Simulation summary

Sr<sub>2</sub>NiTeO<sub>6</sub> [I4/m, tetragonal], neutral Sr-site vacancy (V<sub>Sr</sub>), 30-atom cell, chemical potentials of the pure elements; r²SCAN (remark: not the ground state; doubtful: two programs disagree under PBEsol); energy of formation 9.69 eV
ordered GaP<sub>0.8</sub>Sb<sub>0.2</sub> [Cm, monoclinic], neutral P-site vacancy (V<sub>P</sub>) (site 3 of 4), 30-atom cell, chemical potentials of the pure elements; GGA-PBEsol (remark: doubtful); energy of formation 3.24 eV
LiCaCl<sub>3</sub> [R3c, rhombohedral], neutral Li-on-Ca antisite (Li<sub>Ca</sub>), 40-atom cell, chemical potentials of the pure elements; AM05 (remark: doubtful: it includes the strain energy of another functional's geometry); energy of formation 4.85 eV
BaSrAgSb [F-43m, cubic], neutral Ag-on-Sr antisite (Ag<sub>Sr</sub>), 32-atom cell, chemical potentials of the pure elements; r²SCAN; energy of formation 2.42 eV